Computed values

* Pd5CdAs (space group P4/mmm), neutral Pd-on-As antisite, 28-atom cell: r2SCAN meta-GGA density of states within about 0.4 eV of the Fermi level 0.567 states/eV per atom